DFT results

We ran RPBE on rescaled r2SCAN geometries on a free-standing 0.8 nm thick (0001) film of MoP (space group P-6m2) (5 atomic layers, both faces Mo-terminated) (remark: functionals differ widely on its moments) and found that its density of states at the Fermi level is 1.36 states/(eV atom).
When a free-standing (110) nanofilm (thickness 1.83 nm) of Al (space group Fm-3m) (13 atomic layers) is calculated with PBEsol on rescaled r2SCAN geometries, the density of states at the Fermi level is 0.426 states/(eV atom).
We ran PBEsol + non-self-consistent spin-orbit coupling on rescaled r2SCAN geometries on a freestanding 0.45-nm-diameter nanowire oriented along the [111] direction of RhSi (space group P2_13) (10 atoms per repeat, as Rh5Si5) (remark: partly reconstructed from the ideal cut) and found that its density of states at the Fermi level is 0.545 states/(eV atom).
When a freestanding 1.84-nm-diameter nanowire oriented along the [100] direction of AlRu (space group Pm-3m) (60 atoms per repeat, as Al30Ru30) is calculated with RPBE on rescaled r2SCAN geometries (remark: functionals differ widely on its moments), the density of states at the Fermi level is 0.860 states/(eV atom).
When a free-standing (110) nanofilm (thickness 0.67 nm) of W (space group Im-3m) (3 atomic layers, with 7 O atoms/nm² adsorbed in an ordered layer on the top face) is calculated with RPBE on rescaled r2SCAN geometries, the density of states at the Fermi level (per atom of the conductor) is 0.804 states/(eV atom).
We ran RPBE on rescaled r2SCAN geometries on a freestanding 1-nm-diameter nanowire oriented along the [010] direction of NiSi (space group Pnma) (22 atoms per repeat, as Ni11Si11) and found that its density of states at the Fermi level is 0.521 states/(eV atom).
We ran RPBE on rescaled r2SCAN geometries on a freestanding 1.47-nm-diameter nanowire oriented along the [100] direction of AlIr (space group Pm-3m) (38 atoms per repeat, as Al19Ir19) and found that its density of states at the Fermi level is 0.380 states/(eV atom).
When a freestanding 0.46-nm-diameter nanowire oriented along the [10-10] direction of WC (space group P-6m2) (8 atoms per repeat, as W4C4) is calculated with PBEsol + non-self-consistent spin-orbit coupling on rescaled r2SCAN geometries (remark: partly reconstructed from the ideal cut), the density of states at the Fermi level (broadened, with the Fermi level inside its gap) is 0.0011 states/(eV atom).
We ran PBEsol on rescaled r2SCAN geometries on a freestanding 0.81-nm-diameter nanowire oriented along the [110] direction of NiSi2 (space group Fm-3m) (15 atoms per repeat, as Ni5Si10) (remark: run without spin, though it may be magnetic) and found that its density of states at the Fermi level is 0.717 states/(eV atom).
We ran GGA-PBEsol on randomly placed interstitial O atoms in TiSi2 (space group Fddd) (11.9 per 100 lattice sites) (remark: the interstitials may not be on their most stable site; not fully relaxed) and found that its density of states at the Fermi level is 0.36 states/(eV atom).
We ran LDA on PBEsol geometries on nitrogen atoms inserted at random interstitial positions in AlRh (space group Pm-3m) (2.8 per 100 lattice sites) and found that its density of states at the Fermi level is 0.31 states/(eV atom).
We ran GGA-PBEsol on a free-standing (110) nanofilm (thickness 0.8 nm) of AlCo (space group Pm-3m) (4 atomic layers, with 8.9 N atoms/nm² adsorbed in an ordered layer on the top face) (remark: the adsorbed layer is unstable against desorbing as molecules) and found that its density of states at the Fermi level (per atom of the conductor) is 0.762 states/(eV atom).